Calculated properties

[RPBE] fcc Cu Σ5(210)[001] STGB (Pb on a host site at the boundary), one lead atom for every 0.14 nm² of grain boundary, elongated normal to it at 0 K with transverse dimensions constrained, 30-site bicrystal of least width 3.6 Å, boundaries separated by 12 Å, strain based on the clean bicrystal's length, positive values tensile: normal stress σ_n (ε = 18%) = 6.2 GPa, normal stress σ_n (ε = 21%) = 6.8 GPa
[RPBE] fcc Al Σ5(210)[001] STGB (Bi on a host site at the boundary), one bismuth atom for every 0.18 nm² of grain boundary, elongated normal to it at 0 K with transverse dimensions constrained, 32-site bicrystal of least width 4.0 Å, boundaries separated by 15 Å, strain based on the clean bicrystal's length, positive values tensile (remark: not fully relaxed): normal stress σ_n (ε = 16.5%) = 3.4 GPa, normal stress σ_n (ε = 18%) = 3.4 GPa
[r2SCAN] bcc W Σ9(114)[11̄0] symmetric tilt grain boundary containing interstitial B, one boron atom for every 0.21 nm² of grain boundary, elongated normal to it at 0 K with transverse dimensions constrained, 34-site bicrystal of least width 4.5 Å, boundaries separated by 13 Å, strain based on the clean bicrystal's length, positive values tensile: normal stress σ_n (ε = 0%) = -4.8 GPa, normal stress σ_n (ε = 3%) = 9.5 GPa, normal stress σ_n (ε = 6%) = 21.3 GPa, normal stress σ_n (ε = 9%) = 30.5 GPa, normal stress σ_n (ε = 12%) = 37.1 GPa, normal stress σ_n (ε = 15%) = 41.8 GPa
[RPBE] O at an interstitial site in the Σ3(111)[11̄0] symmetric tilt grain boundary of bcc Mo, one oxygen atom for every 0.17 nm² of grain boundary, elongated normal to it at 0 K with transverse dimensions constrained, 30-site bicrystal of least width 4.5 Å, boundaries separated by 14 Å, strain based on the clean bicrystal's length, positive values tensile (remark: not fully relaxed): normal stress σ_n (ε = 10.5%) = 10.7 GPa, normal stress σ_n (ε = 12%) = 11.5 GPa